Sr7NbSi2N9 (#11); r2SCAN; electron effective mass along b 0.38 m_0; electron effective mass me* at 10° to [10−1] 0.84 m_0; me* at 24° from the (100) plane normal 2.4 m_0
CeBi3S6 (P21/m); r2SCAN+rVV10; electron effective mass along b 0.75 m_0; effective electron mass at 4° to the ab-plane normal 0.77 m_0; electron effective mass me* at 4° from a 3.4 m_0
CaBe2N2 (I4/mcm); r2SCAN; in-plane electron effective mass m*ab 0.74 m_0; me* along c 0.34 m_0
KAgPuBr6 (#163); r2SCAN+rVV10; in-plane electron effective mass m*ab 16 m_0
Na3Li(CO3)2 (#12); r2SCAN; electron effective mass me* at 15° to [101] 0.63 m_0; electron effective mass along b 0.69 m_0; electron effective mass me* at 9° to [10−1] 0.72 m_0
C18H18CoN4O6 (#2); r2SCAN+rVV10; effective electron mass m*e (∥ [110]) 1.9 m_0; electron effective mass me* at 13° to [1−10] 9.9 m_0; effective electron mass at 6° to the ab-plane normal 19 m_0
Li2AcInS4 (I-42m); r2SCAN; in-plane electron effective mass m*ab 0.47 m_0; me* along c 1.4 m_0
C14H14MoO6 (#2); r2SCAN+rVV10; electron effective mass me* at 9° to [110] 11 m_0; electron effective mass me* at 13° to [10−1] 28 m_0